## FeI₆Nb (space group C2)
r²SCAN+U+rVV10 results
calculated density: 5.18 g cm⁻³
E_hull (compound itself excluded from the hull): 24 meV/atom

## MgH₂ (magnesium hydride) (space group P6₃/mmc)
DFT-r2SCAN results
calculated density: 1.64 g cm⁻³
E_hull (compound itself excluded from the hull): 245 meV/atom
cohesive energy per atom: 2.15 eV per atom
expt.: MgH2 (P42/mnm): density 1.45 g/cm³, cohesive energy 658.3 kJ/mol (enthalpy of atomisation at 298 K)

## F₄NaTm (space group P4/nbm)
DFT-r2SCAN results
calculated density: 5.89 g cm⁻³

## CrF₅V (space group C2/c)
DFT-r2SCAN results
calculated density: 3.61 g cm⁻³
E_hull (compound itself excluded from the hull): 47 meV/atom
cohesive energy per atom: 4.82 eV per atom

## MoBO4 (space group I41/amd)
r²SCAN+U results
calculated density: 5.33 g cm⁻³
E_hull (compound itself excluded from the hull): 39 meV/atom

## BaFe₄O₈Sr (space group P31m)
DFT-r2SCAN results
calculated density: 4.65 g cm⁻³
E_hull (compound itself excluded from the hull): -31 meV/atom
cohesive energy per atom: 5.41 eV per atom

## KSiB3 (space group Pnnm)
r²SCAN+rVV10 results
calculated density: 2.57 g cm⁻³
cohesive energy per atom: 4.93 eV per atom

## CoRh2Se4 (space group Fd-3m)
DFT-r2SCAN results
calculated density: 7.01 g cm⁻³
E_hull (compound itself excluded from the hull): -22 meV/atom
cohesive energy per atom: 4.15 eV per atom

## MgRhIr2 (space group Imm2)
DFT-r2SCAN results
calculated density: 14.87 g cm⁻³
E_hull (compound itself excluded from the hull): -10 meV/atom
cohesive energy per atom: 5.64 eV per atom
DOS(E_F): 0.47 per eV per atom

## IPSn₂ (space group R-3m)
DFT-r2SCAN results
calculated density: 5.56 g cm⁻³
E_hull (compound itself excluded from the hull): 125 meV/atom
cohesive energy per atom: 2.90 eV per atom
DOS(E_F): 0.10 per eV per atom

## ClGe₂I₄In (space group Fmm2)
r²SCAN+rVV10 results
calculated density: 4.84 g cm⁻³
E_hull (compound itself excluded from the hull): 144 meV/atom
cohesive energy per atom: 2.66 eV per atom

## inverse spinel FeMn₂O₄ (space group Imma)
PBE+U results
calculated density: 4.68 g cm⁻³

## Br₂NbS₂ (space group C2/m)
DFT-r2SCAN results
calculated density: 4.06 g cm⁻³
E_hull (compound itself excluded from the hull): -39 meV/atom
cohesive energy per atom: 4.01 eV per atom

## MnPSc (space group Pnma)
DFT-r2SCAN results
calculated density: 4.73 g cm⁻³
E_hull (compound itself excluded from the hull): 26 meV/atom
cohesive energy per atom: 4.65 eV per atom
DOS(E_F): 0.26 per eV per atom

## BPSe3 (space group P213)
DFT-r2SCAN results
calculated density: 2.58 g cm⁻³
E_hull (compound itself excluded from the hull): 54 meV/atom
cohesive energy per atom: 3.57 eV per atom

## Ca3MnO4 (space group Cmc21)
r²SCAN+rVV10 results
calculated density: 3.71 g cm⁻³
cohesive energy per atom: 5.60 eV per atom

## AlH₆O₆Sc (space group P2₁)
r²SCAN+rVV10 results
calculated density: 2.73 g cm⁻³
E_hull (compound itself excluded from the hull): 17 meV/atom
cohesive energy per atom: 4.79 eV per atom

## MgSiO3 (space group Pm-3m)
DFT-r2SCAN results
calculated density: 3.93 g cm⁻³
expt.: MgSiO3 (enstatite, Pbca): density 3.19 g/cm³ (initial density before shock)

## Br₄F₂K₂Mo (space group I4/mmm)
r²SCAN+rVV10 results
calculated density: 3.75 g cm⁻³
E_hull (compound itself excluded from the hull): 66 meV/atom
cohesive energy per atom: 3.52 eV per atom

## TaO₂Br (tantalum dioxybromide) (space group Cmcm)
r²SCAN+rVV10 results
calculated density: 7.11 g cm⁻³
E_hull (compound itself excluded from the hull): -15 meV/atom
cohesive energy per atom: 6.41 eV per atom

## Mn₂O₆Te (space group P-31m)
DFT-PBE results
calculated density: 5.63 g cm⁻³
cohesive energy per atom: 4.63 eV per atom
expt.: Mn2O6Te (trirutile, P42/mnm): density 5.69 g/cm³ (powder, 293 K, pycnometry)

## MgO₄SrTi (space group Cmc2₁)
DFT-r2SCAN results
calculated density: 4.63 g cm⁻³
E_hull (compound itself excluded from the hull): 163 meV/atom
cohesive energy per atom: 5.95 eV per atom

## CuBr₂ (cupric bromide) (space group C2/c)
rev-vdW-DF2 results
calculated density: 4.30 g cm⁻³
E_hull (compound itself excluded from the hull): 86 meV/atom
expt.: CuBr2 (C2/m): density 4.72 g/cm³ (298 K)

## Na7Cu2F11 (space group P-1)
DFT-r2SCAN results
calculated density: 3.09 g cm⁻³
E_hull (compound itself excluded from the hull): 84 meV/atom
cohesive energy per atom: 3.81 eV per atom

## Ni2PdCl6 (space group P21/m)
DFT-PBE results
calculated density: 3.26 g cm⁻³
E_hull (compound itself excluded from the hull): 64 meV/atom
cohesive energy per atom: 2.99 eV per atom

## Co₂F₆Li (space group P4₂/mnm)
DFT-r2SCAN results
calculated density: 4.12 g cm⁻³
E_hull (compound itself excluded from the hull): 8 meV/atom
cohesive energy per atom: 4.27 eV per atom

## AlB2-type tungsten diboride
DFT-PBE results
calculated density: 12.83 g cm⁻³
E_hull (compound itself excluded from the hull): 262 meV/atom
cohesive energy per atom: 7.05 eV per atom
DOS(E_F): 0.46 per eV per atom
expt.: WB2 (hexagonal): density 12.75 g/cm³

## NaHSO4·H2O (space group Cc)
DFT-r2SCAN results
calculated density: 2.11 g cm⁻³
E_hull (compound itself excluded from the hull): 12 meV/atom
cohesive energy per atom: 3.96 eV per atom
expt.: density 2100 kg/m³ (298 K)

## ClNdTe (space group P4/nmm)
DFT-PBE results
calculated density: 6.15 g cm⁻³
E_hull (compound itself excluded from the hull): 9 meV/atom

## TaTe₂Zr₂ (space group I4/mmm)
r²SCAN+rVV10 results
calculated density: 8.47 g cm⁻³
E_hull (compound itself excluded from the hull): 145 meV/atom
cohesive energy per atom: 5.78 eV per atom
DOS(E_F): 0.43 per eV per atom

## InNi₆Y₁₂ (space group Im-3)
DFT-r2SCAN results
calculated density: 5.53 g cm⁻³
cohesive energy per atom: 4.54 eV per atom
DOS(E_F): 0.89 per eV per atom

## CsCuCd2Te3 (space group P2221)
r²SCAN+rVV10 results
calculated density: 5.56 g cm⁻³
E_hull (compound itself excluded from the hull): 57 meV/atom
cohesive energy per atom: 2.75 eV per atom